* O1-nickel dioxide [No. 164], -0.75% uniaxial strain along [1-100]: DFT (LDA) strain energy Es 0.525 meV/atom, uniaxial stress σ (positive in tension) -2.467 GPa
* rhombohedral MgZnO2 [No. 160], -0.5% biaxial strain in the (0001) plane: DFT-PBEsol strain energy Es 0.661 meV/atom, mean biaxial stress (tension positive) -1.267 GPa
* rhombohedral Cu3TaS3Te [No. 160], +2.25% shear strain between [0001] and [1-100]: PET-MAD-S 1.6 (machine-learned potential) strain energy Es 1.067 meV/atom, tangential stress 0.700 GPa
* chalcostibite CuSbS2 [Pnma], -1% biaxial strain in the (001) plane: DFT-r2SCAN strain energy Es 1.417 meV/atom, mean biaxial stress (tension positive) -1.101 GPa
* tetragonal Ta5Rh [No. 123], -2% biaxial strain in the (001) plane: r²SCAN+SOC (remark: doubtful) strain energy Es 13.43 meV/atom
* 3R-tungsten disulphide, +2.4% uniaxial strain along [1-100], other dimensions held: rev-vdW-DF2 strain energy Es 7.211 meV/atom, uniaxial stress σ (positive in tension) 5.416 GPa
* rhombohedral In4GaP3As2 [No. 160], -1.5% uniaxial strain along [11-20]: N12 strain energy Es 1.715 meV/atom, uniaxial stress σ (positive in tension) -1.417 GPa
* orthorhombic SrCaCdAsSb [No. 36], +2% uniaxial strain along [100]: DFT-r2SCAN strain energy Es 2.772 meV/atom, uniaxial stress σ (positive in tension) 1.494 GPa
* rhombohedral InGaAl2N4 [No. 160], -2.4% biaxial strain in the (0001) plane: rSCAN strain energy Es 18.74 meV/atom, mean biaxial stress (tension positive) -10.66 GPa
* In2S3 [Imm2], +2% uniaxial strain along [100], other dimensions held: DFT-PBEsol strain energy Es 1.998 meV/atom, uniaxial stress σ (positive in tension) 1.361 GPa
* tetragonal BaO2 [I4/mmm], +2.4% shear strain between [001] and [110]: DFT-PBEsol strain energy Es 0.895 meV/atom, tangential stress 0.746 GPa
* fluorite-type strontium chloride [No. 225], +2.4% biaxial strain in the (111) plane: DFT-PBEsol strain energy Es 3.993 meV/atom, mean biaxial stress (tension positive) 1.034 GPa